{"formula": "WRu2P", "sg": "P4/mmm", "xc": "r²SCAN", "wavelength (dip in reflectance) [nm]": 410, "reflectance (dip in reflectance) [%]": 54}
{"formula": "skutterudite PrFe4As12", "xc": "r²SCAN", "highest NQR line (As) [MHz]": 58.4}
{"formula": "La1 Sc1 Se4 Y2", "sg": "P2/m", "xc": "r²SCAN", "interband ε2 (3 eV)": 1.3, "interband ε2 (5 eV)": 6.9}
{"formula": "BaFe2Ga3", "sg": "Cmcm", "xc": "r²SCAN", "plasma frequency [eV]": 1.80, "rms Fermi velocity [×10⁵ m/s]": 2.04, "resistivity times mean free path [×10⁻¹⁶ Ω m²]": 33.4, "lowest plasma frequency [eV]": 1.47, "highest plasma frequency [eV]": 2.30, "resistivity times mean free path along best axis [×10⁻¹⁶ Ω m²]": 21.1}
{"formula": "La3 Nb1 Sb5", "sg": "P6_3/mcm", "xc": "r2SCAN+rVV10", "interband ε2 (0.5 eV)": 32, "interband ε2 (0.75 eV)": 28, "interband ε2 (1 eV)": 27, "interband ε2 (1.25 eV)": 23, "interband ε2 (1.5 eV)": 26, "interband ε2 (2 eV)": 17}
{"formula": "Ta2Ru3Pt3", "sg": "Pmmm", "xc": "r²SCAN", "mean Bader charge (Ta) [e]": 1.64, "mean Bader charge (Ru) [e]": -0.25, "mean Bader charge (Pt) [e]": -0.85}
{"formula": "As1 S1 Sn4 Te2", "sg": "P2/m", "xc": "r2SCAN+rVV10", "colour CIELAB (L*)": 87, "colour CIELAB (a*)": 0.00, "colour CIELAB (b*)": 1, "colour CIELAB (C*)": 1}
{"formula": "Ti2V3Al3", "sg": "Pmmm", "xc": "r²SCAN", "mean Bader basin volume (Ti) [Å³]": 11.7, "mean Bader basin volume (V) [Å³]": 15.0, "mean Bader basin volume (Al) [Å³]": 17.3}
{"formula": "Y2CoRhZn", "sg": "Imm2", "xc": "r²SCAN", "plasma frequency [eV]": 2.38, "rms Fermi velocity [×10⁵ m/s]": 2.97, "resistivity times mean free path [×10⁻¹⁶ Ω m²]": 29.1, "lowest plasma frequency [eV]": 2.23, "highest plasma frequency [eV]": 2.59, "resistivity times mean free path along best axis [×10⁻¹⁶ Ω m²]": 27.6}
{"formula": "C1 Ga1 Ta1 V1", "sg": "P6_3mc", "xc": "r²SCAN", "nearest neighbours (V–C) [Å]": 2.03, "nearest neighbours (Ta–C) [Å]": 2.17, "nearest neighbours (V–Ga) [Å]": 2.69}
{"formula": "Pa1 S6 Sn2 Tl3", "sg": "C2/m", "xc": "r2SCAN+rVV10", "mean Bader charge (Tl) [e]": 0.60, "mean Bader charge (Pa) [e]": 2.28, "mean Bader charge (Sn) [e]": 1.11, "mean Bader charge (S) [e]": -1.05}
{"formula": "Cs1 H2 S2 Tl1", "sg": "I4/m", "xc": "r2SCAN+rVV10", "field gradient Vzz (Cs) [×10²¹ V/m²]": -3.59, "field gradient's asymmetry (Cs)": 0.00, "quadrupole coupling size (Cs) [MHz]": 0.298, "highest NQR line (Cs) [MHz]": 0.064, "field gradient Vzz (Tl) [×10²¹ V/m²]": -2.06, "field gradient's asymmetry (Tl)": 0.00}
{"formula": "Cr1 Fe1 Mg30 O32", "sg": "Pmmm", "xc": "r2SCAN+U", "mean electron effective mass [m_e]": 44.00}
{"formula": "As2 Co1 Ti3 Zr3", "sg": "P-62m", "xc": "r²SCAN", "reflectance (450 nm) [%]": 47, "reflectance (550 nm) [%]": 45, "reflectance (633 nm) [%]": 53, "reflectance (650 nm) [%]": 54}
{"formula": "B6 La1 Ni12", "sg": "Cmc2_1", "xc": "r²SCAN", "permittivity at 633 nm (ε1)": -3.9, "permittivity at 633 nm (ε2)": 19}
{"formula": "Ag1 Ca4 Rh2", "sg": "I4/mmm", "xc": "r²SCAN", "formation energy [eV/atom]": -0.26}
{"formula": "Ce1 Cl5 Cs1", "sg": "C2/c", "xc": "r2SCAN+rVV10", "nearest neighbours (Ce–Cl) [Å]": 2.56, "nearest neighbours (Cs–Cl) [Å]": 3.54}
{"formula": "Nd2 Sn1 Zn5", "sg": "Cmcm", "xc": "r²SCAN", "electrons per atom (filled shells, Nd 5d)": 2.7, "band centre from the Fermi level (filled shells, Nd 5d) [eV]": -1.98, "electrons per atom (filled shells, Zn 3d)": 10, "band centre from the Fermi level (filled shells, Zn 3d) [eV]": -7.35, "electrons per atom (filled shells, Sn 5s)": 1.5, "band centre from the Fermi level (filled shells, Sn 5s) [eV]": -7.59}
{"formula": "As2 Bi1 Sc6 Te3", "sg": "C2/m", "xc": "r²SCAN", "electrons per atom (filled shells, Te 5p)": 4.7, "band centre from the Fermi level (filled shells, Te 5p) [eV]": -4.03}
{"formula": "Cr2 Fe1 O8 Tl1", "sg": "C2/m", "xc": "r2SCAN+U", "quadrupole coupling size (Cr) [MHz]": 3.13, "highest NQR line (Cr) [MHz]": 1.76}
{"formula": "Sb2 Se3 Te1 Y6", "sg": "C2/m", "xc": "r2SCAN+rVV10", "plasma frequency [eV]": 3.27, "rms Fermi velocity [×10⁵ m/s]": 5.56, "resistivity times mean free path [×10⁻¹⁶ Ω m²]": 27.2, "lowest plasma frequency [eV]": 2.81, "highest plasma frequency [eV]": 3.70, "resistivity times mean free path along best axis [×10⁻¹⁶ Ω m²]": 22.3}
{"formula": "Ag2 Ce1 Se4 Tl2", "sg": "C2/m", "xc": "r2SCAN+rVV10 shifted to the HSE06 gap", "calculated onset above band gap [eV]": 0.41, "onset of direct absorption at 10 per μm [eV]": 2.09, "direct absorption at 589 nm [per μm]": 11, "efficiency of an ideal solar cell 0.5 μm thick by direct absorption [%]": 19.3}
{"formula": "Ag2MnSbSe4", "sg": "Pmn21", "xc": "r2SCAN+rVV10", "sizes of spin moments (with spin-orbit coupling, Mn) [μB]": 4.08, "net spin moment (with spin-orbit coupling) [μB per formula unit]": 4.09}
{"formula": "Ta2WO6", "sg": "P42/mnm", "xc": "r2SCAN+U", "bulk over shear modulus": 2.41, "longitudinal sound speed [km/s]": 6.08, "transverse sound speed [km/s]": 3.14, "mean sound speed [km/s]": 3.52, "Debye temperature [K]": 459, "minimum lattice thermal conductivity [W/(m K)]": 1.3}